* interstitial H at the RuAl(110)/O-terminated α-quartz SiO2(0001) interface, ground-state solute site, one solute per 1.26 nm² of interface, lattice-matched at 10:6 surface cells with a 0° twist, SiO2 strained by 1.1% and -1%: DFT (r2SCAN) (remark: an idealized interface, with no sites tried inside the SiO2; the partner has distorted; may not be fully relaxed; the host has moments that may be an artifact; the interface was relaxed in a higher electronic state) d_min(H-Ru) at the H solute 1.77 Å, d_min(H-Al) at the H solute 2.11 Å, net atomic charge of the H solute (Bader) -0.36 e, Voronoi cell volume of the H solute 14.9 Å3